Calculated properties

formula, symmetry, case, experiment, functional, remark, result
ZrSSe, "P3m1, no. 156", "2D sheet, 3 layers thick", -, LDA, doubtful, ionization potential 5.78 eV
BaSr2Ti3O9, "P-3m1, no. 164", "neutral titanium vacancy defect (site 1 of 2), 30-atom supercell, referenced to the pure elements", -, MS2, doubtful: it includes the strain energy of another functional's geometry, formation energy 14.71 eV
Mo2SSe2Te, "P21/m, no. 11", -, -, PET-MAD-S 1.6+D3(BJ) (machine-learned potential), -, volume 21.4 Å³/atom
Si7Ge, "P-43m, no. 215", -, -, GFN1-xTB (tight binding), -, highest zone-centre vibration of the computed cell 438.7 cm⁻¹; energy of mixing from Si and Ge in the Fd-3m structure -53.79 meV/atom
Na4PdPtAs4, C2/m, "(100) surface, 6.8 Å film", -, PW91, doubtful: it includes the strain energy of another functional's geometry, surface energy 0.28 J/m2
Sr4MgZnN4, "Cmmm, no. 65", -, -, r²SCANh, -, computed widest gap near the Fermi level 1.041 eV; computed gap between filled and empty levels 1.041 eV
Cd6S5Se, "P3m1, no. 156", "indium replacing cadmium (site 3 of 6), 1-in-18 replacement", -, SevenNet-l3i5 (machine-learned potential), -, substitution energy 0.00 eV
InGaPAs, "P3m1, no. 156", "neutral indium vacancy defect, 36-atom host supercell", -, PBEsol, -, computed gap between filled and empty levels 0.000 eV
ZrTiO4 (zirconium titanate), "Pmma, no. 51", "(1 0 0) surface plane, thickness t = 9.7 Å", -, PW91, -, ionization potential 6.48 eV
silicon-II, -, "(0 0 1) surface plane, thickness t = 5.3 Å", -, PBEsol, -, density of states within about 0.4 eV of the Fermi level 0.369 states/eV per atom
Hf2TiWSi8, "C222, no. 21", "neutral carbon in an interstitial position, 24-atom supercell, referenced to the pure elements", -, PBE, -, formation energy 2.46 eV
AgInPt3O8, "R3m, no. 160", "neutral oxygen vacancy defect (site 2 of 4), 26-atom supercell, referenced to the pure elements", -, SevenNet-0 (machine-learned potential), -, formation energy 2.00 eV
tetragonal rutile vanadium dioxide, -, "(1 0 0) surface plane, thickness t = 6.9 Å", VO2 (P21/c): work function = 4.81 eV, LDA, -, work function 6.19 eV
MgZnO2, "P3m1, no. 156", "(11-20) surface plane, thickness t = 9.9 Å", -, PW91, -, electron affinity 3.63 eV
NaCl-type lutetium mononitride, -, "(1 1 0) surface plane, thickness t = 10.1 Å", -, PBE, -, surface energy 2.47 J/m2
Ta3CN2, "Amm2, no. 38", "(0 1 0) surface plane, thickness t = 13.8 Å", -, PBE, -, mean distance to the nearest neighbour 2.067 Å; distance between the film's outermost nuclei 12.87 Å; shortest distance between two atoms 1.977 Å